Compound & Space group & Case & Functional & Remark & Result & experiment \\
\hline
SrBaS₂O₈ & R3̄ & at 10 gigapascals & r2SCAN & - & atomic volume 12.6 A^3/atom & - \\
Ni₇Mn & Fm3̄m & - & TM & - & density of states within about 0.2 eV of the Fermi energy 1.035 states/eV per atom; spin polarization around the Fermi energy -63.56 %; maximum atom-resolved spin moment 3.322 Bohr magnetons & - \\
Hf₂CaSrN₄ & P4mm & (001) biaxial strain, ε = +1.6% & HSE06 & - & theoretical E_gap 2.57 eV & - \\
RuAsP & Pmn2₁ & (001) biaxial strain, ε = +3% & revPBE0 & - & theoretical E_gap 1.50 eV & unstrained RuAsP (phase not stated): band gap 0.8 eV \\
Ba2HfS4 & I4/mmm & - & r2SCAN & - & formation energy per atom -2.26 eV atom⁻¹ & - \\
Cu₃YGe & P4mm & - & r2SCAN & - & ρλ figure of merit for c-axis transport 10.56 10⁻¹⁶ Ω m² & - \\
AuZnPd₂Sc₂ & Amm2 & - & PET-MAD-S 1.6 (machine-learned potential) & - & atomic volume 17.1 A^3/atom & - \\
CaOCl & C2/m & - & rVV10 & - & atomic volume 19.5 A^3/atom & - \\
layered perovskite MnRb₂F₄ & - & - & r2SCAN & - & Γ-point frequency of the computational cell's topmost phonon branch 469.9 cm-1 & - \\
Al₂Ti₃Hf & P3̄m1 & - & PBEsol & - & atomic volume 16.9 A^3/atom & - \\
In₂Ga₄N₂Sb₃As & P1 & - & PET-OMAD-S (machine-learned potential) & - & polycrystalline shear wave velocity 2.363 km/s; elastic Debye temperature θ_D 278.9 K & - \\
ZrYTe & P4/nmm & - & mBEEF & - & formation energy per atom -0.95 eV atom⁻¹ & - \\
WVSe₂Te₂ & P6̄m2 & - & r2SCAN & - & net magnetic moment μ 0.17 μB/atom & - \\
delta′-NbN & P6₃/mmc & at 2.5 gigapascals & PBEsol & without LO-TO splitting & maximum zone-center phonon frequency (no LO-TO splitting) 669 cm-1 & - \\
Co₅Ti & Cmmm & - & PBEsol & - & atomic volume 10.9 A^3/atom & - \\
Ga₂S₂Te & I4₁md & - & HSE06 & - & theoretical E_gap 3.06 eV & - \\